First-principles data

Within LDA on r²SCAN+rVV10 geometries, the head-to-tail 90° domain wall on (101) in polar orthorhombic (Pca21) ZrO2 (a twin that exchanges a and c, by the operation (c,-b,a)) (remark: not checked against measurements) is found to have a wall energy of 562.2 mJ/m² and a barrier for the whole wall to move one step (with oxygen staying in its cation tetrahedron) of 40.1 mJ/m². the (11-20)-plane 180° domain wall of wz-Ga0.500Sc0.500N (armchair inversion domain boundary, single random configuration of 240 sites) was studied in LDA on r²SCAN+rVV10 geometries (remark: not checked against measurements), where its wall energy equals 182 mJ/m² and its mean barrier for the wall to move one step, held flat equals 100 mJ/m². the 180° domain wall on (10-10) in wurtzite BeO (the zigzag inversion boundary IDB*) was studied in LDA on r²SCAN+rVV10 geometries (remark: not checked against measurements), where its wall energy equals 250 mJ/m² and its barrier for the whole wall to move one step equals 530.0 mJ/m². the (10-10)-plane 180° domain wall of wz-Al0.917B0.083N (IDB* zigzag wall, one random alloy configuration, 216-site supercell) was studied in LDA on r²SCAN+rVV10 geometries (remark: not checked against measurements), where its wall energy equals 256 mJ/m² and its mean barrier for the wall to move one step, held flat equals 497 mJ/m². Within DFT-PBEsol, the (21-30)-plane 180° domain wall of wz-CdS (IDB* structure, kink-kink separation 2.5 cells, kink-mediated wall motion using the existing kinks) (remark: not checked against measurements) is found to have a wall energy of 118 mJ/m², a barrier for the whole wall to move one step of 66.7 mJ/m² and a change in polarization across the wall of 106.8 μC/cm². the 180° domain wall on (31-40) in wurtzite LiI (an IDB* with a kink every 3½ cells, whose step moves those kinks, at -3% biaxial strain across the polar axis) was studied in LDA on r²SCAN+rVV10 geometries (remark: not checked against measurements), where its wall energy equals 43.5 mJ/m² and its barrier for the whole wall to move one step equals 24.6 mJ/m². the (10-10)-plane 180° domain wall of wz-Al0.667Sc0.167Y0.167N (IDB* zigzag wall, one random alloy configuration, 216-site supercell) was studied in r²SCAN+rVV10 (remark: not checked against measurements), where its wall energy equals 158 mJ/m² and its mean barrier for the wall to move one step, held flat equals 375 mJ/m². Within HSE06 on r²SCAN+rVV10 geometries, the 180° domain wall on (11-20) in wurtzite AgI (the armchair inversion boundary, at -3% biaxial strain across the polar axis) (remark: not checked against measurements; the cell's two walls may interact; a lower form on the path isn't counted) is found to have a wall energy of 74 mJ/m² and a barrier for the whole wall to move one step of 50.6 mJ/m². the (11-20)-plane 180° domain wall of wz-Al0.792Sc0.208N (armchair inversion domain boundary, single random configuration of 240 sites) was studied in HSE06 on r²SCAN+rVV10 geometries (remark: not checked against measurements), where its wall energy equals 246 mJ/m² and its mean barrier for the wall to move one step, held flat equals 218 mJ/m². an (100)-oriented 180° domain boundary in polar orthorhombic HfO2, space group Pca2_1 (with the tetragonal pattern reversed and the polar layers in register, strained across the polar axis by 0% along a and -1.5% along b) was studied in DFT-PBEsol (remark: not checked against measurements), where its wall energy equals 228.6 mJ/m², its barrier for the whole wall to move one step (with oxygen crossing the cation plane) equals 38.6 mJ/m² and its change in polarization across the wall (with oxygen crossing the cation plane) equals 134.6 μC/cm². Within PBEsol on r²SCAN+rVV10 geometries, the 180° domain wall on (10-10) in wurtzite Al0.667Mg0.167Ti0.167N (the zigzag inversion boundary IDB*, one random arrangement of 216 sites) (remark: not checked against measurements) is found to have a wall energy of 182 mJ/m² and a mean barrier for the wall to move one step, held flat of 342 mJ/m². the (31-40)-plane 180° domain wall of wz-MgTe (IDB* with kinks 3.5 u.c. apart, migration step = shift of the existing kinks, +3% biaxial strain ⊥ c) was studied in HSE06 on r²SCAN+rVV10 geometries (remark: not checked against measurements), where its wall energy equals 52.6 mJ/m² and its barrier for the whole wall to move one step equals 31.0 mJ/m². the 180° domain wall on (10-10) in wurtzite ZnO (the zigzag inversion boundary IDB*, at +5% biaxial strain across the polar axis) was studied in HSE06 on r²SCAN+rVV10 geometries (remark: not checked against measurements), where its wall energy equals 104.9 mJ/m² and its barrier for the whole wall to move one step equals 99.6 mJ/m². the (31-40)-plane 180° domain wall of wz-AlN (IDB* with kinks 3.5 u.c. apart, migration step = shift of the existing kinks, +4% biaxial strain ⊥ c) was studied in r²SCAN+rVV10 (remark: not checked against measurements), where its wall energy equals 230.7 mJ/m², its barrier for the whole wall to move one step equals 94.4 mJ/m², its field that removes the barrier for the whole wall to move at 0 K equals 20 MV/cm and its change in polarization across the wall equals 232.2 μC/cm². Within DFT-PBEsol, an (010)-oriented 180° domain boundary in polar orthorhombic Hf0.5Zr0.5O2, space group Pca2_1 (with the tetragonal pattern reversed and the polar layers in register, which is locally Pbca, cations ordered in planes that alternate along c, at -1% biaxial strain across the polar axis) (remark: not checked against measurements) is found to have a wall energy of -41.8 mJ/m², a barrier for the whole wall to move one step (with oxygen staying in its cation tetrahedron) of 454.8 mJ/m² and a change in polarization across the wall (with oxygen staying in its cation tetrahedron) of 115.0 μC/cm². the 180° domain wall on (11-20) in wurtzite SiC (the armchair inversion boundary, at +2% biaxial strain across the polar axis) was studied in DFT (r2SCAN) (remark: not checked against measurements), where its wall energy equals 477.8 mJ/m², its barrier for the whole wall to move one step equals 540.9 mJ/m² and its change in polarization across the wall equals 366.5 μC/cm². the (10-10)-plane 180° domain wall of wz-Ga0.667Y0.333N (IDB* zigzag wall, one random alloy configuration, 216-site supercell) was studied in PBEsol on r²SCAN+rVV10 geometries (remark: not checked against measurements), where its wall energy equals 153 mJ/m² and its mean barrier for the wall to move one step, held flat equals 291 mJ/m². the (10-10)-plane 180° domain wall of wz-Ga0.833B0.167N (IDB* zigzag wall, one random alloy configuration, 216-site supercell) was studied in HSE06 on r²SCAN+rVV10 geometries (remark: not checked against measurements), where its wall energy equals 320 mJ/m² and its mean barrier for the wall to move one step, held flat equals 548 mJ/m². Within PBEsol on r²SCAN+rVV10 geometries, the (10-10)-plane 180° domain wall of wz-Al0.333Sc0.333Ga0.333N (IDB* zigzag wall, one random alloy configuration, 216-site supercell) (remark: not checked against measurements) is found to have a wall energy of 183 mJ/m² and a mean barrier for the wall to move one step, held flat of 322 mJ/m². the 180° (10-10) wall in R3c-structured LiTaO3 (X-type domain wall, biaxial strain +1% (⊥ c)) was studied in HSE06 on r²SCAN+rVV10 geometries (remark: not checked against measurements; the cell's two walls differ), where its wall energy equals 76.4 mJ/m² and its barrier for the whole wall to move one step equals 7.8 mJ/m². the (100) 180° domain wall in tetragonal BaTiO3 (biaxially strained by -1.5% in the plane perpendicular to the polarization) was studied in DFT-PBEsol (remark: not checked against measurements), where its wall energy equals 17.8 mJ/m², its barrier for the whole wall to move one step equals 68.7 mJ/m² and its change in polarization across the wall equals 86.8 μC/cm². the (10-10)-plane 180° domain wall of wz-Al0.083In0.917N (IDB* zigzag wall, one random alloy configuration, 216-site supercell) was studied in r²SCAN+rVV10 (remark: not checked against measurements), where its wall energy equals 242 mJ/m² and its mean barrier for the wall to move one step, held flat equals 410 mJ/m². Within DFT (r2SCAN), the (21-30)-plane 180° domain wall of wz-MgS (IDB* with kinks 2.5 u.c. apart, migration step = shift of the existing kinks, +3% biaxial strain ⊥ c) (remark: not checked against measurements) is found to have a wall energy of 70.6 mJ/m², a barrier for the whole wall to move one step of 45.1 mJ/m² and a change in polarization across the wall of 95.0 μC/cm². the (11-20)-plane 180° domain wall of wz-Al0.750Sc0.125Y0.125N (armchair inversion domain boundary, single random configuration of 240 sites) was studied in PBEsol on r²SCAN+rVV10 geometries (remark: not checked against measurements), where its wall energy equals 223 mJ/m² and its mean barrier for the wall to move one step, held flat equals 186 mJ/m².